DFT results

According to r2SCAN meta-GGA, InNbSn [Cmcm] (with the lattice vectors of ZrInSn) has a lowest optical phonon at the zone centre (negative if imaginary) of 49.92 cm⁻¹. According to HSE06 hybrid DFT, antiperovskite Mn3PtN [Pm-3m] (remark: not the ground state) has a lowest optical phonon at the zone centre (negative if imaginary) of 115.4 cm⁻¹. According to r2SCAN meta-GGA, Na2O4U [I4/mmm] has a lowest optical phonon at the zone centre (negative if imaginary) of -47.66 cm⁻¹, a mean electronic relative permittivity of 3.568, a long-wavelength refractive index (mean over directions) of 1.889 and a birefringence (extraordinary less ordinary index) of -0.263. According to DFT (PBEsol), Zn2Y2Cu2As3P [Cm] (-2% biaxial strain in the (001) plane) has a lowest optical phonon at the zone centre (negative if imaginary) of 66.85 cm⁻¹. According to HSE06 hybrid DFT, I4K2Pb [C2/m] has a lowest optical phonon at the zone centre (negative if imaginary) of 32.60 cm⁻¹. According to SevenNet-0 (machine-learned potential), Nb2Tl [I4/mmm] has a lowest optical phonon at the zone centre (negative if imaginary) of 98.66 cm⁻¹. According to DFT (PBEsol), CrTa5 [P4/mmm] has a lowest optical phonon at the zone centre (negative if imaginary) of 45.37 cm⁻¹. At the PET-OMat-S (machine-learned potential) level, Al4Fe5Si [P4/mmm] (-1.5% biaxial strain parallel to (110)) shows a lowest optical phonon at the zone centre (negative if imaginary) of 102.8 cm⁻¹. At the HSE06 hybrid DFT level, tetragonal Heusler FeRh2Sb shows a lowest optical phonon at the zone centre (negative if imaginary) of 94.24 cm⁻¹. According to PET-OMat-S (machine-learned potential), CdCl6GeK2 [R3] has a lowest optical phonon at the zone centre (negative if imaginary) of 28.63 cm⁻¹. According to DFT (PBEsol), CSbTi2 [P6_3/mmc] has a lowest optical phonon at the zone centre (negative if imaginary) of 80.29 cm⁻¹. At the PET-OMAD-S (machine-learned potential) level, AgCuHgSeSiTe3 [P1] shows a lowest optical phonon at the zone centre (negative if imaginary) of 22.95 cm⁻¹. At the DFT (PBEsol) level, Nb2PdZr2 [I4/mmm] shows a lowest optical phonon at the zone centre (negative if imaginary) of 82.37 cm⁻¹, a resistivity from phonons at 300 K (in the basal plane) of 24.00 μΩ cm, a resistivity from phonons at 300 K (along c) of 36.68 μΩ cm, an electron-phonon coupling constant λ of 0.555 and an electrons' mean free path at 300 K of 4.075 nm. At the DFT (PBEsol) level, cubic perovskite BaO3Si shows a lowest optical phonon at the zone centre (negative if imaginary) of 126.9 cm⁻¹. According to DFT (PBEsol), ordered Sn0.25Si0.75 [R-3m] (+1.5% biaxial strain parallel to (0001)) has a lowest optical phonon at the zone centre (negative if imaginary) of 48.25 cm⁻¹. According to r2SCAN meta-GGA, Ta4CuIrAl4 [Amm2] has a lowest optical phonon at the zone centre (negative if imaginary) of 88.59 cm⁻¹. At the DFT (PBEsol) level, AlAs2B [P-4m2] (+1.5% biaxial strain parallel to (001)) shows a lowest optical phonon at the zone centre (negative if imaginary) of 73.53 cm⁻¹. According to DFT (PBEsol), Co4NiPdY6 [I4/mmm] (uniaxial strain ∥ [100]: +1.2%) has a lowest optical phonon at the zone centre (negative if imaginary) of 63.20 cm⁻¹. According to Stillinger-Weber (force field), ordered HgS0.2Se0.8 [R3m] has a lowest optical phonon at the zone centre (negative if imaginary) of 26.48 cm⁻¹. At the HSE06 hybrid DFT level, Pd3Y2Zn [R-3m] shows a lowest optical phonon at the zone centre (negative if imaginary) of 58.05 cm⁻¹. According to PET-OMAD-S (machine-learned potential), Ge2ZnS2Te [P3m1] has a lowest optical phonon at the zone centre (negative if imaginary) of 44.71 cm⁻¹. According to DFT (PBEsol), SbSO [I4/mmm] (+2% uniaxial strain along [110]) has a lowest optical phonon at the zone centre (negative if imaginary) of -75.34 cm⁻¹. According to DFT (PBEsol), Al2CuPdTa2 [C2/m] has a lowest optical phonon at the zone centre (negative if imaginary) of 87.89 cm⁻¹. According to r2SCAN+D3(BJ), BiF5N2 [Immm] (with the lattice vectors of SbN2F5) has a lowest optical phonon at the zone centre (negative if imaginary) of 30.38 cm⁻¹. According to SG4, BaIn5Pt [P4/mmm] has a lowest optical phonon at the zone centre (negative if imaginary) of 54.18 cm⁻¹. At the HISS level, MoZn2Al [P4/mmm] (+1.5% shear strain between [100] and [001]) shows a lowest optical phonon at the zone centre (negative if imaginary) of 175.3 cm⁻¹. According to B1WC, wurtzite CdTe [P63mc] has a lowest optical phonon at the zone centre (negative if imaginary) of 28.35 cm⁻¹. At the r2SCAN meta-GGA level, NOTa [C2/m] ((001) in-plane biaxial strain of -2.4%, no out-of-plane cell relaxation) shows a lowest optical phonon at the zone centre (negative if imaginary) of 80.67 cm⁻¹, a mean electronic relative permittivity of 6.633 and a long-wavelength refractive index (mean over directions) of 2.575. At the DFT (PBEsol) level, Ge3PbSi3Sn [Pm] (+2% biaxial strain parallel to (001)) shows a lowest optical phonon at the zone centre (negative if imaginary) of 39.01 cm⁻¹. According to PET-OMAD-S+D3(BJ) (machine-learned potential), ordered GaTe0.5Se0.5 [P-6m2] (uniaxial strain ∥ [11-20]: +2.4%) has a lowest optical phonon at the zone centre (negative if imaginary) of 25.27 cm⁻¹. According to DFT-LDA, Te2W [R3m] has a lowest optical phonon at the zone centre (negative if imaginary) of 124.2 cm⁻¹. At the r2SCAN+D3(BJ) level, stibnite S3Sb2 (uniaxial strain ∥ [001]: +2%) shows a lowest optical phonon at the zone centre (negative if imaginary) of 23.96 cm⁻¹.